Simulation summary

KNbSe3 (R3m)
functional: r2SCAN meta-GGA
computed band-gap energy: 0.3 eV

CuTe$_{2}$Br (P2$_{1}$/c)
functional: DFT-LDA
computed smallest direct gap: 0.670 eV
experiment: optical gap = 1.2 eV (single crystal, 298 K, spectral reflectance)